[DFT-LDA] AlNi [P4/mmm], on the lattice of AlCu: density of states within about 0.2 eV of the Fermi level = 0.492 states/eV per atom, mean Fermi velocity = 6.462 10⁵ m/s, largest spin moment on one atom = 0.000 μB